Calculated properties

DFT (r2SCAN) predicts that cubic Zr-Hg compound ZrHg3 (No. 221) has a N(E_F) including spin-orbit coupling of 0.80 per eV per atom.